First-principles data

According to r2SCAN+U, triclinic CuV2O6 [P-1] (remark: the magnetic order is undecided) has a net magnetization of 0.00 μ_B/atom.
According to derived from r2SCAN and from the RPA on formation and cohesion (on PBE's orbitals), CaCuH3 [Pm-3m] has a RPA correction to the formation energy of 0.10 eV per atom.
At the r2SCAN meta-GGA level, BeCrF3 [Pm-3m] shows an E_form of -2.28 eV per atom.
At the r2SCAN+U level, rhombohedral K2Ba2V3F12 [R-3] shows a V/N of 15.6 Å³/atom.
According to r2SCAN meta-GGA, orthorhombic Sr3Bi2Te3 [Pmm2] has an E_form of -1.43 eV per atom.
At the r2SCAN+U level, K2ZnMn2O7 [P-421m] shows a maximum local magnetic moment of 1.45 μ_B, a μ_0M_s of 0.00 T and an energy of the lowest non-ferromagnetic order relative to the ferromagnetic state of -5 meV per magnetic atom.
At the r2SCAN meta-GGA level, CuFeO(PO4) [C2/c] shows a crystal density of 4.44 g cm⁻³, an energy relative to competing phases of 29 meV per atom and an atomization energy per atom of 5.03 eV per atom.
According to r2SCAN meta-GGA, double perovskite Sr2YbSbO6 has a crystal density of 6.81 g cm⁻³, an energy relative to competing phases of -92 meV per atom and an atomization energy per atom of 5.37 eV per atom.
At the r2SCAN meta-GGA level, Na2ThTeO6 [P42] shows a net magnetization of 0.00 μ_B/atom.
According to r2SCAN meta-GGA, NaCrVO4 [Imma] has a V/N of 11.1 Å³/atom.
At the r2SCAN meta-GGA level, K4Cu4Fe3S8 [I222] shows an E_form of -0.87 eV per atom.
According to r2SCAN meta-GGA, SrPd5Sb3 [Cmcm] has an E_form of -0.65 eV per atom.
At the HSE06 hybrid DFT level, rhombohedral YIrH6 [R-3m] shows a calculated direct band gap of 3.79 eV.
At the r2SCAN meta-GGA level, Zr3Hg [Pm-3n] shows a net magnetization of 0.00 μ_B/atom.
According to r2SCAN meta-GGA, monoclinic KGeH3 [P2_1/m] has a V/N of 16.8 Å³/atom.
According to r2SCAN+U+rVV10, monoclinic CrVTeBr3 [Pm] has a V/N of 25.3 Å³/atom.
At the r2SCAN+U level, monoclinic CoRe2O8 [Cm] shows a V/N of 20.8 Å³/atom.
According to r2SCAN meta-GGA, tetragonal ZrSnTe [P4/nmm] has an E_form of -0.78 eV per atom.
At the HSE06 hybrid DFT level, monoclinic Cu5ScS4 [C2/m] shows a calculated E_gap of 1.47 eV.
At the r2SCAN+rVV10 level, orthorhombic Pb3O4 [Pbam] shows an E_form of -1.20 eV per atom. In the lab, Pb3O4 (P42/mbc) shows a formation enthalpy of -176 kcal/mol (298 K).
At the r2SCAN meta-GGA level, ScNiSi2 [Cmcm] shows a shear modulus G of 65 GPa and a Young's modulus of 168 GPa.
At the r2SCAN meta-GGA level, orthorhombic LuScCo2Si4 [Amm2] shows a V/N of 14.2 Å³/atom.
According to r2SCAN+U, orthorhombic GdFeO3 [Pnma] has a largest altermagnetic splitting between spin-up and spin-down bands of 0.09 eV, a mean altermagnetic spin-splitting energy ⟨ΔE⟩ of 0.014 eV and an energy gain of the most stable altermagnetic configuration over the lowest non-altermagnetic one of 0.4 meV per magnetic atom.
According to r2SCAN meta-GGA, tetragonal La2Fe3Co3Ge2 [P-4m2] has a crystal density of 7.48 g cm⁻³, an atomization energy per atom of 4.48 eV per atom and a total DOS at the Fermi energy of 0.854 per eV per atom.